Calculated properties

crystal & space group & experiment & method & result \\
\hline
tetragonal Sr$_2$FeO$_3$Br & P4/nmm, No. 129 & - & PBEsol+DMFT at 600 K, paramagnetic & maximum instantaneous local moment along a single axis (DMFT) 4.68 μ_B; largest PM-state long-lived site magnetic moment along one axis calculated with DMFT 4.6 μ_B; paramagnetic DFT+DMFT gap 3.1 eV \\
trigonal BeH$_2$ (beryllium dihydride) & P3$_2$21, No. 154 & - & DFT-HSE06 & calculated band gap 7.09 eV \\
NaSbS2 & Fd-3m & - & DFT-r2SCAN & magnetization M 0.00 μB per atom \\
NaGaH4 & I41/a & - & DFT-r2SCAN & E$_{form}$ -0.15 eV per atom \\
orthorhombic TiMnP & Pnma, No. 62 & - & DFT-r2SCAN & average volume per atom 12.9 Å3/atom \\
orthorhombic Hf$_3$Ni$_2$Ru$_3$B$_2$ & Pbam, No. 55 & - & DFT-r2SCAN & average volume per atom 13.3 Å3/atom \\
monoclinic V$_5$Te$_4$ & C2/m, No. 12 & - & DFT-r2SCAN & average volume per atom 22.4 Å3/atom \\
orthorhombic KAg$_2$VS$_4$ & Pma2, No. 28 & - & r2SCAN+rVV10 & average volume per atom 26.7 Å3/atom \\
orthorhombic BiAuOI$_2$ & Cmme, No. 67 & - & DFT-HSE06 & calculated band gap 0.50 eV \\
triclinic CrO$_2$·H$_2$O & P1, No. 1 & - & DFT-r2SCAN & calculated band gap 0.53 eV \\
tetragonal ScFe$_2$P$_2$ & I4/mmm, No. 139 & - & DFT-r2SCAN & shear elastic modulus 127 GPa; modulus of elasticity in tension 311 GPa \\
HBO2 & Cc & HBO2 (I, cubic, P-43n): density 2.486 g/cm³ & PBE0 & calculated minimum direct energy gap 9.85 eV; density 2.60 g cm⁻³; energy above the lowest-energy combination of other phases 78 meV atom⁻¹ \\
hexagonal Ti$_2$VB$_4$C & P6$_3$/mmc, No. 194 & - & DFT-r2SCAN & calculated band gap 0.00 eV \\
trigonal LuGaBr & P$\bar{3}$m1, No. 164 & - & r2SCAN+rVV10 & layer exfoliation energy 14.3 meV/Å²; monolayer ionization potential 4.12 eV; net sheet magnetisation of a free-standing layer 0 μB per nm²; calculated difference between the minimum direct gap and the fundamental band gap of the freestanding monolayer 1.21 eV; calculated bulk-to-monolayer band-gap widening 0.08 eV \\
tetragonal Lu$_2$MnCrO$_7$ & P4$_1$, No. 76 & - & r2SCAN+U & E$_{form}$ -2.91 eV per atom \\
rhombohedral Hg$_2$NiWO$_6$ & R3, No. 146 & - & r2SCAN+U & E$_{form}$ -1.12 eV per atom \\
rhombohedral Rb$_4$I$_3$Br & R$\bar{3}$m, No. 166 & - & r2SCAN+rVV10 & E$_{form}$ -1.77 eV per atom \\
triclinic Na$_3$V$_2$O$_5$ & P$\bar{1}$, No. 2 & - & DFT-r2SCAN & average volume per atom 10.7 Å3/atom \\
monoclinic Cd$_2$P$_3$I & C2/c, No. 15 & - & DFT-r2SCAN & magnetization M 0.00 μB per atom \\
Eu2NiCuAs2 & Imm2 & - & DFT-r2SCAN & maximum on-site magnetic moment 6.74 μ_B; magnetic polarization J 1.28 T; magnitude of the spin polarization at the Fermi level 63 %; energy of the lowest non-ferromagnetic order relative to the ferromagnetic state 12 meV per magnetic atom \\
tetragonal Rh$_2$VSn & I4/mmm, No. 139 & - & DFT-r2SCAN & bulk modulus K 192 GPa \\
tetragonal KVP & P4/nmm, No. 129 & - & DFT-r2SCAN & E$_{form}$ -0.64 eV per atom \\
o-lithium manganese dioxide & - & density 4.2 g/cm³ (orthorhombic) & r2SCAN+U+rVV10 & density 4.28 g cm⁻³; energy above the lowest-energy combination of other phases 7 meV atom⁻¹ \\
rhombohedral Na$_4$BaTe$_3$ & R$\bar{3}$m, No. 166 & - & DFT-PBE & magnetization M 0.00 μB per atom \\